Simulation summary

Task: estimate the r²SCAN+rVV10 result for a (101) slab of Sr4As2O (I4/mmm, tetragonal) (Sr termination above As, from the bulk band edges).
Answer: ionization potential 2.73 eV

Q: What does r2SCAN give for a dilute Se solute in Ni4GeSi3 (P21/m) (remark: it replaces Ge)?
A: The ΔH_sol at saturation is 1.51 eV and the volume change is 3.1 Å³ per solute atom.

Task: estimate the HSE06 result for an aluminum-vacancy complex in diamond cubic elemental silicon (Fd-3m, cubic).
Answer: E_bind (Fermi level at the valence band maximum, isolated defects minus complex) 1.63 eV, E_bind (Fermi level in the middle of the gap, isolated defects minus complex) 1.24 eV and E_bind (neutral defects, isolated defects minus complex) 1.65 eV

Q: What does HSE06 give for V_In-mediated Hf_In diffusion in zinc-blende indium monophosphide (-2 charge state)?
A: The 3D migration barrier is 1.67 eV and the highest solute-jump saddle-point energy Esp is 1.08 eV.

Task: estimate the r²SCAN+rVV10 result for a randomly substituted solid solution of Zn0.25Cd0.75Se (P63mc, hexagonal).
Answer: ΔHf -0.74 eV/atom

Q: What does DD-RSH-CAM give for substitutional manganese on the magnesium site in tilasite (CaMg(AsO4)F)?
A: The E(+3/+2) - E_VBM is 1.15 eV, the E_CBM - E(+3/+2) is 7.68 eV, the E(+2/+1) - E_VBM is 1.50 eV, the E_CBM - E(+2/+1) is 7.33 eV, the E(+1/0) - E_VBM is 3.62 eV and the E_CBM - E(+1/0) is 5.22 eV.

Task: estimate the HSE06 result for a pair made of a vacancy on the oxygen sublattice and substitutional carbon on the oxygen site in quartz (silicon(IV) oxide) (P3221, trigonal) (remark: C_O–v_O(0) has rearranged away from the named sites).
Answer: E_bind (Fermi level in the middle of the gap, isolated defects minus complex) 0.99 eV and E_bind (neutral defects, isolated defects minus complex) 0.99 eV

Task: estimate the r²SCAN+U result for LNO327 (La3Ni2O7) (Cmcm, orthorhombic).
Answer: magnetic polarization J 0.23 T and spin polarization P at the Fermi energy 100 %

Task: estimate the r2SCAN result for a (10-11) slab of Ba7Zr(BO3)6 (R-3, rhombohedral) (Ba termination above 2 O, from the bulk band edges).
Answer: electron affinity χ -0.42 eV

Q: What does HSE06 give for Ga migration by the interstitial mechanism in La2O3 (P-3m1) (hexagonal, charge +3) (remark: The lowest form's or the saddle's largest moves, in the smaller cell and then in HSE06, add up to over 0.8 Å, so HSE06's value is less sure)?
A: The ΔEm for migration in the (0 0 1) plane is 0.98 eV.

Q: What does r2SCAN give for a (100) slab of Hf2Zr2C3 (C2/m, monoclinic) (C termination above HfZr)?
A: The E_vac − EF is 5.45 eV.

Q: What does r2SCAN give for a neutral O vacancy in Sr4RuO6 (R-3c) (O-rich)?
A: The formation energy before relaxation is 5.47 eV and the change in net magnetisation is 2 Bohr magnetons.

Q: What does r2SCAN give for the (121) surface of PdU2S4 (Fdd2) (ending in S over Pd2US, from the bulk band edges)?
A: The electron affinity χ is 4.12 eV.

Task: estimate the HSE06 result for a (110) slab of Ca3Al2P4 (C2/c, monoclinic) (Ca termination above P, from the bulk band edges).
Answer: ionization potential 3.79 eV

Q: What does r²SCAN with HSE06 band edges give for a vacancy on the zinc sublattice in ordered ZnTe0.2Se0.8 (I-4m2, tetragonal) (site 4e at 0 0 0.19) (remark: further charges may be stable)?
A: The zero-phonon line for electron capture in charge state -1 is 0.88 eV, the lattice relaxation energy for electron capture by the -1 charge state is 0.24 eV, the average vibrational quantum for electron capture by a centre of charge -1 is 21 meV, the lower bound to the Huang-Rhys S factor for electron capture at a centre in charge state -1 is 11.3, the classical electron capture barrier ΔEb (initial charge -1) is 0.42 eV and the luminescence band maximum for radiative capture of an electron by the defect with charge -1 is 0.64 eV.

Q: What does r²SCAN+rVV10 give for EuMn2O8 (P-3m1)?
A: The calculated bandgap energy is 0.00 eV.

Task: estimate the r²SCAN+rVV10 result for PuHBrCl (R3m).
Answer: net magnetic moment μ 0.00 μ_B/atom

Q: What does HSE06 give for a pair made of a nitrogen interstitial and substitutional fluorine on the oxygen site in monoclinic hafnium(IV) oxide (P21/c, monoclinic) (remark: F_O–N_i can rearrange into a lower defect)?
A: The E(+4/+3) - E_VBM is 0.76 eV, the E_CBM - E(+4/+3) is 4.92 eV, the E(+3/+2) - E_VBM is 1.87 eV, the E_CBM - E(+3/+2) is 3.82 eV, the E(+2/0) - E_VBM is 2.22 eV and the E_CBM - E(+2/0) is 3.47 eV.

Task: estimate the r2SCAN result for a (001) slab of Sb2O(SO4)2 (P41212, tetragonal) (O termination above SbO).
Answer: surface energy γ 0.15 J/m2

Q: What does r2SCAN give for a (001) slab of Ca3Pd7Si4 (C2/m, monoclinic) (a half-occupied layer of Si termination above PdSi)?
A: The E_vac − EF is 3.92 eV.

Q: What does r²SCAN+rVV10 give for the (10-11) surface of CsEuS2 (R-3m) (ending in half a plane of Cs over S)?
A: The local magnetic moment of the topmost Eu atoms is 6.33 Bohr magnetons.

Task: estimate the r2SCAN result for a self-trapped hole in ScAlN2 (Pmc21) (remark: no self-trapped carrier was found).
Answer: energy gain upon self-trapping 0.00 eV

Q: What does HSE06 give for Ca on Ga's site next to N on O's site in beta-Ga2O3 (C2/m) (remark: Ca_Ga–N_O(+1) has rearranged away from the named sites; the host may rearrange around Ca_Ga–N_O(+1))?
A: The E_bind (Fermi level in the middle of the gap, isolated defects minus complex) is -0.22 eV.

Task: estimate the r2SCAN result for a (123) slab of VIr2Al8 (Immm, orthorhombic) (VIr2Al8 termination above VIr2Al8).
Answer: surface energy γ 1.66 J/m2

Q: What does r²SCAN+rVV10 give for PtRh3Te8 (C2/m, monoclinic)?
A: The energy cost of exfoliation per unit area (ΔE_exf) is 43.3 meV Å⁻², the exfoliation energy is 197 meV per atom, the monolayer density of states at the Fermi level is 0.49 per eV per atom, the single-layer work function Φ is 5.18 eV and the layer thickness between outermost atomic planes is 3.01 angstrom.

Task: estimate the r2SCAN result for a (100) slab of Sc4C2As (Cmcm, orthorhombic) (Sc4C2As termination above Sc4C2As).
Answer: E_vac − EF 2.83 eV

Task: estimate the r²SCAN+rVV10 result for LaS2Br2 (C2/m).
Answer: single-layer ionization energy (IE) 6.79 eV, electron affinity (EA) of a single layer 4.94 eV, layer thickness between outermost atomic planes 3.77 angstrom, bulk interlayer spacing 6.46 angstrom and shortest interatomic distance between layers 3.73 angstrom

Task: estimate the HSE06 result for a (100) slab of ordered GeTe0.5Se0.5 (Pmc21, orthorhombic) (a half-occupied layer of GeTe termination above GeSe, from the bulk band edges).
Answer: electron affinity χ 4.12 eV

Task: estimate the r2SCAN result for the (11-20) surface of Ga3VO7 (R3m) (ending in GaO over O, from the bulk band edges).
Answer: ionization potential 8.31 eV

Q: What does HSE06 give for In on Mg's site in AgMg2InSe4 (I-42m) (remark: further charges may be stable)?
A: The E(+1/0) - E_VBM is 2.18 eV and the E_CBM - E(+1/0) is 0.04 eV.

Q: What does DD-RSH-CAM give for substitutional magnesium on the yttrium site in YScO2Se (P21/m, monoclinic) (remark: further charges may be stable)?
A: The E(0/-1) - E_VBM is 0.59 eV and the E_CBM - E(0/-1) is 3.24 eV.

Task: estimate the r²SCAN with HSE06 band edges result for substitutional carbon on the oxygen site in strontium orthogermanate (Sr2GeO4) (Fddd, orthorhombic) (remark: further charges may be stable).
Answer: E(+1/0) - E_VBM 2.99 eV, E_CBM - E(+1/0) 2.24 eV, E(0/-1) - E_VBM 3.70 eV, E_CBM - E(0/-1) 1.53 eV, E(-1/-2) - E_VBM 4.86 eV and E_CBM - E(-1/-2) 0.37 eV